1. beta-silicon carbide, Zn_{Si}, defect charge -2, carrier-phonon scattering not included: PBEsol (partly with r²SCAN force constants) + T-matrix and Boltzmann transport (remark: the same calculation in r2SCAN missed its lab check on dopants that give free carriers; the defect's scattering is probably a little low; may not be converged in the phonon mesh) defect concentration n_d that lowers κ_L by 10% at 300 K 2.9e+18 cm⁻³, defect concentration n_d that lowers κ_L by 50% at 300 K 7.6e+19 cm⁻³